crystal, space group, functional, threshold energy for direct absorption of 1 per micrometer [eV], computed onset–gap separation (E_onset − E_gap) [eV], threshold energy for direct absorption of 10 per micrometer [eV], direct absorption coefficient at 589 nm [per μm], ideal solar cell efficiency for a 0.5 μm thick absorber with direct absorption only [%]
GdCuW2O8, No. 2, r2SCAN shifted to the HSE06 gap, 2.79, 0.05, 2.95, 0.00, 7.0
CaAsO2Cl, P21/m, r2SCAN shifted to the HSE06 gap, 5.43, 0.64, 5.62, 0.00, 0.0